Computed values

MgZn2S3 (space group P3m1) (on the lattice of MgZn2Se3) was studied in HLE16, where its computed energy band gap equals 3.16 eV.